Calculated properties

MgZn3S2Te2 in Pm by evGW0@r²SCAN -> calculated band gap 2.19 eV
orthorhombic Cd3Se2Te in Fdd2 by HSE06 -> calculated band gap 1.39 eV
Ta6SnPb in F4132 by HSE06 -> calculated band gap 0.00 eV
hexagonal KYO2(11-20) surface in P63/mmc, 6.9 Å thick film by HSE06 -> calculated band gap 3.15 eV
MgZrZn2, (110) thin film, ~9 Å thick by HSE06 -> calculated band gap 0.00 eV
hexagonal TaNb2VN4(11-20) surface in P-6m2, 5.8 Å thick film by HSE06 -> calculated band gap 0.00 eV
monoclinic NbMo2Se6 in Cm by HSE03 -> calculated band gap 0.00 eV
tetragonal NaBH4(110) surface in P42/nmc, 9.0 Å thick film by sX-LDA -> calculated band gap 6.86 eV